First-principles data

## amorphous indium gallium zinc oxide with an atomic ratio of In:Ga:Zn = 1:2:1, Ga atom (bonded to 4 O; 3.72 Å from the defect) (the higher in coupling of 2 such) at an O vacancy (charge 0; the missing O was bonded to 3 In and 1 Ga; nearest metals In at 1.3 Å, Ga at 2.0 Å, In at 2.4 Å, In at 2.5 Å and Zn at 3.1 Å)
r2SCAN results
remark: such values missed their lab check; a learned potential made the glass
⁷¹Ga QCC (C_Q): 19.8 MHz
EFG asymmetry parameter η: 0.40

## NiAs-type PtBi, r2SCAN-optimized geometry
LAK results
ballistic-limit conductance per cross-sectional area, current crossing the (0001) plane: 0.694 ×10¹⁵ S/m²
ballistic-limit conductance per cross-sectional area, current crossing the (10-10) plane: 0.791 ×10¹⁵ S/m²
ballistic-limit conductance per cross-sectional area, current crossing the (11-20) plane: 0.805 ×10¹⁵ S/m²
ballistic-limit conductance per cross-sectional area, current crossing the (10-11) plane: 0.754 ×10¹⁵ S/m²

## the reaction SiF2I2* → SiF2I* + I* on Si-terminated tetragonal MoSi2(112)
harmonic transition-state theory on optB88-vdW//rev-vdW-DF2 results
remark: the same calculation in rev-vdW-DF2 missed its lab check on barriers
log10(k$_f$/s⁻¹) at 200 °C: 10.2
log10(k$_f$/s⁻¹) at 300 °C: 10.6
log10(k$_f$/s⁻¹) at 400 °C: 10.9
log10 k$_b$ (s⁻¹ per site, unit coverages) at 300 °C: -2.3
log10 of the reaction probability per incident gas molecule at 300 °C: -1.1

## amorphous In-Ga-Zn oxide (In:Ga:Zn = 2:1:1), In atom (with a share of the trapped electrons; neighbours O at 2.16, 2.21, 2.22 and 2.34 Å; nearest metal In at 2.83 Å; 3.59 Å from the defect) at interstitial H (charge -1; as a hydroxyl; nearest metals Zn at 2.3 Å, In at 2.6 Å, In at 2.7 Å, In at 3.0 Å and In at 3.0 Å)
r2SCAN results
remark: such values missed their lab check, which had only other elements; a learned potential made the glass; it may ionize in a larger cell; metals trap two of the electrons, and in HSE06 such forms are almost never as stable as charge +1
¹¹⁵In C_Q: -212 MHz
EFG asymmetry parameter η: 0.57

## gaseous GaMe2(nPr), name: dimethyl(propyl)gallium
ωB97M-V without VV10//ωB97X-D3(BJ) results
remark: not checked against measurements
mean static electronic polarizability volume α′: 13.8 Å^3

## amorphous In-Ga-Zn oxide (In:Ga:Zn = 3:1:1), O atom (bonded to 3 In and 1 Ga; to 3 In and 1 Zn without the defect; 3.85 Å from the defect) at an O vacancy holding one H (charge +1; as H on metal; the missing O was bonded to 1 In and 3 Zn; nearest metals Zn at 2.0 Å, Zn at 2.1 Å, Zn at 2.4 Å, In at 2.5 Å and In at 3.0 Å)
LAK on r2SCAN geometries results
remark: such values missed their lab check; a learned potential made the glass
¹⁷O quadrupole coupling C_Q (eQV_zz/h): -1.20 MHz

## reaction TaCp2* → Ta(Cp)* + (Cp)* on Si-terminated TaSi2(10-12)
harmonic transition-state theory on rev-vdW-DF2 results
remark: this method missed its lab check on barriers; the surface itself rearranges; the barrier may be far too high, as the path may not begin at the reactant's lowest pose
log10(k$_f$/s⁻¹) at 200 °C: 9.0
log10(k$_f$/s⁻¹) at 300 °C: 9.7
log10(k$_f$/s⁻¹) at 400 °C: 10.2
log10 k$_b$ (s⁻¹ per site, unit coverages) at 300 °C: -0.5

## ligand redistribution SiF$_4$(g) + AlH$_3$(g) → SiHF$_3$(g) + AlH$_2$F(g)
transition-state theory with Eckart tunneling on PW6B95-D3(BJ)//ωB97X-D3(BJ) results
remark: not checked against measurements; overstated, as the saddle lies below the reactants
log₁₀ of the rate coefficient in cm³ molecule⁻¹ s⁻¹ at 100 °C in the high-pressure limit: -11.6
log₁₀ of the rate coefficient in cm³ molecule⁻¹ s⁻¹ at 200 °C in the high-pressure limit: -11.8
log₁₀ of the rate coefficient in cm³ molecule⁻¹ s⁻¹ at 300 °C in the high-pressure limit: -12.0
log₁₀ of the rate coefficient in cm³ molecule⁻¹ s⁻¹ at 400 °C in the high-pressure limit: -12.0

## otherwise H-covered Si(001)-2×1 with its in-plane lattice constant strained by +3.0%, reaction Cl* + H* → HCl(g) (recombinative desorption; both atoms leave one Si atom) with both atoms from the first of two neighbouring top atoms that aren't dimerised (SiH-Cl and SiH-H), A = 2.51 nm² per surface cell
ωB97M-V//r2SCAN+rVV10 with a CCSD(T) cluster correction results
remark: not checked against measurements
reaction energy with products at infinite separation: 2.66 eV
ΔE(ads. products), pre-desorption reaction energy: 2.46 eV
desorption energy E$_{des}$ (gaseous product): 0.20 eV

## Si + In system (two neutral atoms in free space), most stable electronic state found, E = 0 for the dissociated atoms
scalar-relativistic ωB97M-V results
remark: not checked against measurements
interaction energy at a separation of 2 Å: 0.223 eV
interaction energy at a separation of 2.2 Å: -1.326 eV

## Fe(C$_5$H$_5$N)(H$_2$O)$_5$³⁺ (aq), octahedral, sextet, ligand bound by 1 ring N; ligand, in any protonation state: pyridine
ωB97M-V/SMD//B3LYP-D4 with 12 explicit outer waters results
Σq_IAO(outer H2O): 0.87 e

## uncharged aqueous species [BF(OH)$_2$], trigonal planar, singlet
B3LYP-D4/C-PCM with no outer waters results
maximum harmonic frequency ω$_{max}$: 3809 cm^-1